* tetragonal La2Zr2O5Se2 [I4/mmm]: r2SCAN meta-GGA modulus of hydrostatic compression 109 GPa
* BaRuZn2In [P4/mmm], 99Ru Mössbauer spectrum: r2SCAN meta-GGA isomeric shift of ruthenium referred to Ru metal -0.35 mm/s, nuclear quadrupole coupling constant of ruthenium 0.06 mm/s
* tetragonal Mo2CuGa5 [P-4m2]: r2SCAN meta-GGA L* 76, CIELAB a* 0.00, CIE b* 0.00, CIE 1976 a,b chroma 0.00
* orthorhombic LaInO3 [Pnma]: r2SCAN shifted to the HSE06 gap direct absorption onset at α = 1 μm⁻¹ 4.74 eV, theoretical E_onset − E_g 0.43 eV, direct absorption onset at α = 10 μm⁻¹ 5.21 eV, direct-transition absorption coefficient α(589 nm) 0.00 per μm, ideal solar cell efficiency η (thickness L = 0.5 μm, direct absorption) 0.0 %
* tetragonal Ti6Sn2O [I4/mmm]: r2SCAN meta-GGA Bader partial charge averaged over Ti sites 0.82 e, Bader partial charge averaged over Sn sites -1.70 e, Bader partial charge averaged over O sites -1.53 e
* PSe [C2/m]: r2SCAN+rVV10 electron effective mass along the b axis 0.15 m_0, m_e* (13° from a*) 0.42 m_0, effective electron mass at 13° to the c direction 1.4 m_0
* Sc2Co2Sn [Immm], 119Sn Mössbauer spectrum: r2SCAN meta-GGA isomeric shift of Sn referred to CaSnO3 or SnO2 1.59 mm/s, Sn Mössbauer ΔE_Q -1.20 mm/s, electric field gradient V_zz at Sn 12.9 ×10²¹ V/m², EFG asymmetry (Sn) 0.90
* trigonal Eu3Ir2H12 [P-3m1]: HSE06 hybrid DFT theoretical energy band gap 1.9 eV
* Sr4PbTe5 [I4/mmm]: r2SCAN+rVV10 shifted to the HSE06 gap n(0) 2.76, high-frequency dielectric constant 7.62, n(589 nm) 3.72, Δn (long-wavelength limit) 0.241, refractive-index anisotropy at 589 nm 1.218, direct absorption onset at α = 1 μm⁻¹ 1.87 eV
* SrTl2Po2 [R-3m]: HSE06 hybrid DFT theoretical energy band gap 1.3 eV
* Sc3Zr5N8 [R-3m]: r2SCAN meta-GGA stiffness matrix element C11 470 GPa, stiffness matrix element C12 124 GPa, stiffness matrix element C13 138 GPa, stiffness matrix element C33 456 GPa, stiffness matrix element C44 183 GPa, stiffness matrix element C14 -15.4 GPa
* orthorhombic CeYPdSe3 [Cmcm]: r2SCAN meta-GGA a-axis electron effective mass 0.89 m_0, electron m* (∥ c) 5.4 m_0, electron effective mass along the b axis 26 m_0
* Rb2PaI4Br2 [C2/m]: r2SCAN+rVV10 shifted to the HSE06 gap direct absorption onset at α = 1 μm⁻¹ 4.25 eV, theoretical E_onset − E_g 0.98 eV, direct absorption onset at α = 10 μm⁻¹ 5.39 eV, direct-transition absorption coefficient α(589 nm) 0.00 per μm, ideal solar cell efficiency η (thickness L = 0.5 μm, direct absorption) 0.0 %
* cubic Ba2CrNbO6 [Fm-3m]: HSE06 hybrid DFT theoretical energy band gap 3.5 eV
* rhombohedral Tl3MoF6 [R-3m]: r2SCAN+U shifted to the HSE06 gap n_o(589 nm) 2.04, refractive index n in the crystallographic c direction at λ = 589 nm 2.03
* Cu4GaP10 [R3m]: r2SCAN meta-GGA P 3p electron count per atom (filled states) 3.5, centroid of the occupied P 3p PDOS (E_F = 0) -4.24 eV
* orthorhombic MgIrPdZn [Pmmm]: r2SCAN meta-GGA real dielectric function ε_1(633 nm) -4.3, imaginary part of the relative permittivity at 633 nm 21
* triclinic Mn2(CO3)3 [P1]: r2SCAN+U Bader partial charge averaged over Mn sites 1.89 e, Bader partial charge averaged over C sites 2.40 e, Bader partial charge averaged over O sites -1.22 e
* tetragonal Sr2Pt4In3Sb [P-4m2]: r2SCAN meta-GGA Sr-4d N(E_F) per eV per Sr atom 0.27, Pt-5d N(E_F) per eV per Pt atom 0.21, In-5s N(E_F) per eV per In atom 0.080, In-5p N(E_F) per eV per In atom 0.36, Sb-5s N(E_F) per eV per Sb atom 0.039, Sb-5p N(E_F) per eV per Sb atom 0.27
* orthorhombic Ca3PtCu [Pmmn]: r2SCAN meta-GGA ⟨V_Bader⟩(Ca) 16.5 Å3, ⟨V_Bader⟩(Pt) 41.9 Å3, ⟨V_Bader⟩(Cu) 37.1 Å3
* ilmenite-type MnVO3 [P-1]: r2SCAN+U stiffness matrix element C44 60.0 GPa, stiffness matrix element C55 55.7 GPa, stiffness matrix element C66 86.1 GPa, stiffness matrix element C14 8.6 GPa, stiffness matrix element C15 -16.9 GPa, stiffness matrix element C16 4.1 GPa
* rhombohedral Ag3Sc3HfTe8 [R-3m]: r2SCAN+rVV10 cell volume per atom 28 Å^3/atom
* orthorhombic La4AsP2S [Imma]: r2SCAN+rVV10 shear modulus of elasticity 47.3 GPa, Young's modulus 118 GPa, Poisson's ratio σ 0.25, density ρ 5.47 g/cm³, modulus of hydrostatic compression 78.9 GPa, universal anisotropy index A^U 0.91
* monoclinic YScPt2 [P21/m]: r2SCAN meta-GGA real dielectric function ε_1(633 nm) -6.8, imaginary part of the relative permittivity at 633 nm 18
* Rb4AsH [C2/c]: r2SCAN+rVV10 effective electron mass at 5° to the c direction 0.41 m_0, electron effective mass along the b axis 0.79 m_0, m_e* (5° from a*) 2.8 m_0
* gamma-Bi2Sn2O7: r2SCAN meta-GGA electric field gradient V_zz at Bi -25.8 ×10²¹ V/m², EFG asymmetry (Bi) 0.00, Bi quadrupolar coupling constant C_Q (absolute value) 263 MHz, highest nuclear quadrupole resonance frequency of bismuth 43.9 MHz, electric field gradient V_zz at Sn 6.92 ×10²¹ V/m², EFG asymmetry (Sn) 0.00
* monoclinic SrNi2 [C2/m]: r2SCAN meta-GGA spectral width of the hyperbolic regime 0.00 eV, interband ε_2 averaged over 800–2500 nm 36
* hexagonal NaBC [P-6m2]: r2SCAN shifted to the HSE06 gap n_o(589 nm) 3.97, refractive index n in the crystallographic c direction at λ = 589 nm 2.10
* tetragonal RuIr3 [I4/mmm]: r2SCAN meta-GGA unscreened Drude plasma frequency ħω_p 10.05 eV, smallest eigenvalue of the unscreened plasma frequency tensor 9.90 eV, plasmonic quality factor −ε_1/ε_2 at 633 nm 0.59, percentage of solar radiation absorbed by an opaque slab 21 %, daylight transmission at 10 nm thickness 9 %, spectral width of the hyperbolic regime 0.00 eV
* orthorhombic CsI3 [Pnma]: r2SCAN+rVV10 Bader partial charge averaged over Cs sites 0.82 e, Bader partial charge averaged over I sites -0.27 e
* monoclinic HfTi5C3 [C2/m]: r2SCAN meta-GGA density of states at the Fermi level 0.60 per eV per atom
* orthorhombic Y4PtTe3 [Cmmm]: HSE06 hybrid DFT theoretical energy band gap 0.0 eV